Computed values

Task: estimate the RPBE//rev-vdW-DF2 result for the reaction SiH$_3$N(CH$_3$)$_2$* → SiH$_2$N(CH$_3$)$_2$* + H* on Si-terminated CoSi$_2$(111) precovered with 3.4 (EtCp) per nm² (slab area 1.49 × 10⁻¹⁴ cm² per cell) (remark: the layer has a lower arrangement that the search missed; the barrier may be too high, as the path starts above the reactants' lowest state).
Answer: transition-state energy referenced to the vapour-phase reactant 3.34 eV

Q: What does rev-vdW-DF2 give for Al(C2H5)F adsorbed on Al-terminated NiAl(100)?
A: The net adsorbate charge (Bader partitioning of the electron density) is -0.48 e, the adsorption-induced work function change at a coverage of one adsorbate per 1.0 nm² is 0.10 eV and the ω$_{max}$ of the adsorbate (harmonic) is 2981 cm-1.

Q: What does LDA on r2SCAN+rVV10 geometries give for an O vacancy at the 180° domain wall on (010) in polar orthorhombic (Pca2₁) HfO$_2$ (with the tetragonal pattern reversed and the polar layers in register, which is locally Pbca, at +1% biaxial strain across the polar axis, charge +2, defect at (0.25, 0.75, 0.25) of the non-polar parent's cell, 3-fold O site, one defect per 53 Å² of wall) (remark: not checked against measurements; uncorrected for its images' field, which can attract the wall)?
A: The defect-to-DW binding energy (positive means attraction) is -0.002 eV and the magnitude of the defect energy difference between the two domains is 0.000 eV.

Q: What does rev-vdW-DF2 give for the elementary step CH$_3$CH(CH$_3$)NC(CH$_2$)NC(CH$_2$)CH$_3$* → CH$_3$C(CH$_2$)NC(CH$_2$)NC(CH$_3$)CH$_3$* + H* on the Al/Cu-terminated η2-CuAl(001) surface, with cell axes ordered b < c < a?
A: The TS C···H distance (bond cleavage) is 1.88 Å, the imaginary frequency of the transition state (magnitude, rigid slab) is 423 cm-1, the Bader charge on the adsorbate in the transition state (net) is -1.82 e and the zero-point energy correction to the forward activation energy is -0.17 eV.